{"formula": "pseudomorphic W on Ir(100)", "case": "1 monolayer", "xc": "r2SCAN+rVV10", "work function Φ [eV]": 5.19, "shortest adlayer–Ir(substrate) interatomic distance, first adlayer [Å]": 2.70, "Bader charge per atom in the first layer [e]": 0.44, "magnitude of the Hirshfeld spin population N↑ − N↓ per atom in the top layer [μB]": 0.00, "top-layer d-band center, εd − EF [eV]": -0.15}
{"formula": "rhodium aluminide", "sg": "Pm-3m", "case": "freestanding 0.63 nm thick membrane with (110) surface orientation, made, 3 atomic layers, with 8 N atoms/nm² adsorbed in an ordered layer on the top face", "xc": "PBEsol on rescaled r2SCAN geometries", "remark": "this method missed its lab check on elements' work functions", "mean work function φ (upper and lower surfaces) [eV]": 5.44}
{"formula": "NH2(ads) layer on Mo2N(001) (β phase, Mo/N-term.)", "case": "1.08 nm² cell", "xc": "rev-vdW-DF2", "work function at an adsorbate density of 6.5 nm⁻² [eV]": 2.88, "mean atoms-in-molecules (Bader) net charge per adsorbate at 6.5 per square nanometre [e]": -0.50, "work function at an adsorbate density of 7.4 nm⁻² [eV]": 2.86, "mean atoms-in-molecules (Bader) net charge per adsorbate at 7.4 per square nanometre [e]": -0.49, "work function at an adsorbate density of 9.3 nm⁻² [eV]": 3.02, "mean atoms-in-molecules (Bader) net charge per adsorbate at 9.3 per square nanometre [e]": -0.48}
{"formula": "scandium trialuminide", "sg": "Pm-3m", "case": "freestanding 2.36 nm thick membrane with (111) surface orientation, made, 10 atomic layers", "xc": "PBEsol on rescaled r2SCAN geometries", "remark": "this method missed its lab check on elements' work functions", "work function [eV]": 4.36}
{"formula": "initially clean RuAl(110) after adsorption of 12.0 N atoms per nm²", "case": "1.00 nm² cell", "xc": "RPBE//r2SCAN+rVV10", "remark": "a rebuilt layer, which a real surface needn't reach; r2SCAN+rVV10 missed its lab check on level shifts; r2SCAN+rVV10's magnetism here may be an artefact", "work function Φ [eV]": 4.54, "work function change upon surface modification [eV]": -0.04}
{"formula": "osmium", "sg": "P63/mmc", "case": "freestanding 1.73 nm thick membrane with (0001) surface orientation, made, 8 atomic layers", "xc": "DFT-r2SCAN", "remark": "this method missed its lab check on elements' work functions", "work function [eV]": 5.35}
{"formula": "RuSi", "sg": "Pm-3m", "case": "free-standing 0.48 nm diameter [110] nanowire, 6 atoms per repeat, as Ru3Si3", "xc": "PBEsol on rescaled r2SCAN geometries", "remark": "this method missed its lab check on elements' work functions; counted from a Fermi level inside its gap", "work function [eV]": 4.47}
{"formula": "atomic C adlayer on Si-terminated TaSi2(10-12)", "case": "1.53 nm² cell", "xc": "rev-vdW-DF2", "remark": "the surface itself rearranges; lies above a mixture of thinner and denser layers in rev-vdW-DF2", "work function at an adsorbate density of 7.9 nm⁻² [eV]": 4.86, "mean atoms-in-molecules (Bader) net charge per adsorbate at 7.9 per square nanometre [e]": -2.02, "work function at an adsorbate density of 9.8 nm⁻² [eV]": 4.74, "mean atoms-in-molecules (Bader) net charge per adsorbate at 9.8 per square nanometre [e]": -2.07}
{"formula": "pseudomorphic Au overlayer on Ag(110)", "case": "1 monolayer", "xc": "r2SCAN+rVV10", "work function Φ [eV]": 4.94, "shortest adlayer–Ag(substrate) interatomic distance, first adlayer [Å]": 2.82, "Bader charge per atom in the first layer [e]": -0.22, "magnitude of the Hirshfeld spin population N↑ − N↓ per atom in the top layer [μB]": 0.00, "top-layer d-band center, εd − EF [eV]": -3.58}
{"formula": "an adlayer of SiH3 on Si-terminated HfSi(210) (axes b < c < a)", "case": "1.07 nm² cell", "xc": "rev-vdW-DF2", "work function at an adsorbate density of 6.5 nm⁻² [eV]": 4.77, "mean atoms-in-molecules (Bader) net charge per adsorbate at 6.5 per square nanometre [e]": -0.34, "work function at an adsorbate density of 8.4 nm⁻² [eV]": 4.76, "mean atoms-in-molecules (Bader) net charge per adsorbate at 8.4 per square nanometre [e]": -0.27}
{"formula": "lone nickel adatom on suspended monolayer graphene with a carbon monovacancy", "case": "where it lands, in a periodic sheet of 71 atoms", "xc": "r2SCAN+rVV10", "work function of the face carrying the atom [eV]": 4.00}
{"formula": "pseudomorphic V on monolayer h-BN", "case": "3 monolayers", "xc": "r2SCAN+rVV10", "work function Φ [eV]": 5.57, "shortest adlayer–N(substrate) interatomic distance, first adlayer [Å]": 2.13, "Bader charge per atom in the first layer [e]": 0.31, "magnitude of the Hirshfeld spin population N↑ − N↓ per atom in the top layer [μB]": 0.00, "top-layer d-band center, εd − EF [eV]": 0.73}
{"formula": "F/Ir(111) with 23.6 F atoms nm⁻² adsorbed on the originally clean surface", "case": "0.76 nm² cell", "xc": "r2SCAN+rVV10", "remark": "a rebuilt layer, which a real surface needn't reach; this method missed its lab check on level shifts", "work function Φ [eV]": 8.27, "work function change upon surface modification [eV]": 2.62}
{"formula": "cobalt", "sg": "P63/mmc", "case": "freestanding 0.49 nm thick membrane with (11-20) surface orientation, made, 4 atomic layers", "xc": "DFT-PBEsol", "remark": "this method missed its lab check on elements' work functions", "work function [eV]": 4.58}
{"formula": "copper dialuminide", "sg": "I4/mcm", "case": "freestanding 0.37 nm thick membrane with (101) surface orientation, made, 6 atomic layers, both faces Al-terminated and cut 0.34 Å above the next Cu layer", "xc": "RPBE on rescaled r2SCAN geometries", "remark": "this method missed its lab check on elements' work functions", "work function [eV]": 4.34}
{"formula": "pseudomorphic W overlayer on Al(110)", "case": "3 monolayers", "xc": "r2SCAN+rVV10", "work function Φ [eV]": 4.38, "shortest adlayer–Al(substrate) interatomic distance, first adlayer [Å]": 2.76, "magnitude of the Hirshfeld spin population N↑ − N↓ per atom in the top layer [μB]": 0.00, "top-layer d-band center, εd − EF [eV]": 0.14}
{"formula": "surface-bound CH3C on the mixed Al/Ni-terminated (110) plane of NiAl", "case": "0.94 nm² cell", "xc": "rev-vdW-DF2", "work function at an adsorbate density of 1.1 nm⁻² [eV]": 4.64, "mean atoms-in-molecules (Bader) net charge per adsorbate at 1.1 per square nanometre [e]": -1.30, "work function at an adsorbate density of 2.1 nm⁻² [eV]": 4.46, "mean atoms-in-molecules (Bader) net charge per adsorbate at 2.1 per square nanometre [e]": -1.33, "work function at an adsorbate density of 3.2 nm⁻² [eV]": 4.28, "mean atoms-in-molecules (Bader) net charge per adsorbate at 3.2 per square nanometre [e]": -1.19}
{"formula": "surface-bound SiCl on the mixed Ni/Si-terminated (111) plane of NiSi", "case": "1.16 nm² cell", "xc": "rev-vdW-DF2", "work function at an adsorbate density of 0.9 nm⁻² [eV]": 5.13, "mean atoms-in-molecules (Bader) net charge per adsorbate at 0.9 per square nanometre [e]": -0.08, "work function at an adsorbate density of 3.5 nm⁻² [eV]": 5.28, "mean atoms-in-molecules (Bader) net charge per adsorbate at 3.5 per square nanometre [e]": -0.05, "work function at an adsorbate density of 6.9 nm⁻² [eV]": 5.63, "mean atoms-in-molecules (Bader) net charge per adsorbate at 6.9 per square nanometre [e]": 0.03}
{"formula": "an adlayer of CO on Si-terminated tetragonal WSi2(112)", "case": "1.24 nm² cell", "xc": "rev-vdW-DF2", "remark": "the surface itself rearranges; at best metastable in rev-vdW-DF2", "work function at an adsorbate density of 8.0 nm⁻² [eV]": 5.59, "mean atoms-in-molecules (Bader) net charge per adsorbate at 8.0 per square nanometre [e]": -0.59, "work function at an adsorbate density of 12.1 nm⁻² [eV]": 5.55, "mean atoms-in-molecules (Bader) net charge per adsorbate at 12.1 per square nanometre [e]": -0.92}
{"formula": "layer of surface-bound CH3C on (131)-oriented C54-TiSi2 with silicon–titanium termination (unit cell with a < b < c)", "case": "1.11 nm² cell", "xc": "rev-vdW-DF2", "remark": "a forced packing, past saturation", "work function at an adsorbate density of 10.9 nm⁻² [eV]": 3.56, "mean atoms-in-molecules (Bader) net charge per adsorbate at 10.9 per square nanometre [e]": -1.63}
{"formula": "adsorbed CN on Si-terminated PtSi(011), with lattice axes ordered b < a < c", "case": "1.58 nm² cell", "xc": "rev-vdW-DF2", "remark": "the surface itself rearranges; lies above a mixture of thinner and denser layers in rev-vdW-DF2", "work function at an adsorbate density of 7.6 nm⁻² [eV]": 7.30, "mean atoms-in-molecules (Bader) net charge per adsorbate at 7.6 per square nanometre [e]": -0.72}
{"formula": "pseudomorphic Zr on bare ZrN(100)", "case": "2 monolayers", "xc": "r2SCAN+rVV10", "work function Φ [eV]": 4.05, "shortest adlayer–N(substrate) interatomic distance, first adlayer [Å]": 2.28, "magnitude of the Hirshfeld spin population N↑ − N↓ per atom in the top layer [μB]": 0.64, "top-layer d-band center, εd − EF [eV]": 1.47}
{"formula": "pseudomorphic Mo on Nb(110)", "case": "3 monolayers", "xc": "r2SCAN+rVV10", "work function Φ [eV]": 4.50, "shortest adlayer–Nb(substrate) interatomic distance, first adlayer [Å]": 2.75, "Bader charge per atom in the first layer [e]": -0.21, "magnitude of the Hirshfeld spin population N↑ − N↓ per atom in the top layer [μB]": 0.00, "top-layer d-band center, εd − EF [eV]": -0.11}
{"formula": "aluminum", "sg": "Fm-3m", "case": "isolated [110] wire in vacuum, 0.76 nm in diameter,, 8 atoms per repeat", "xc": "PBEsol on rescaled r2SCAN geometries", "remark": "this method missed its lab check on elements' work functions", "work function [eV]": 4.26}